MnAlGe (Amm2) | r2SCAN | formation enthalpy -0.08 eV per atom
La2ZrSe5 (Pnma) | r²SCAN+rVV10 | formation enthalpy -2.10 eV per atom
V2WCr2 (Cmcm) | r2SCAN | formation enthalpy 0.03 eV per atom
Ca2LaAlO (P4/mmm) | r2SCAN | formation enthalpy -1.45 eV per atom
TiPd5Cu2 (I4/mmm) | r2SCAN | formation enthalpy -0.40 eV per atom
Na2SrPbBr6 (R3) | r²SCAN+rVV10 | formation enthalpy -1.73 eV per atom
FeCo6Si3 (P2_1/m) | r2SCAN | formation enthalpy -0.29 eV per atom
Rb2PaI6 (Fm-3m) | r²SCAN+rVV10 | formation enthalpy -1.43 eV per atom
Sn4BiSb3 (Pm-3m) | r²SCAN+rVV10 | formation enthalpy 0.02 eV per atom
SrEuCl2F2 (P4mm) | r2SCAN | formation enthalpy -3.56 eV per atom
AgGaIBr3 (P1) | r²SCAN+rVV10 | formation enthalpy -0.70 eV per atom
TiCu9 (C2/m) | r2SCAN | formation enthalpy -0.02 eV per atom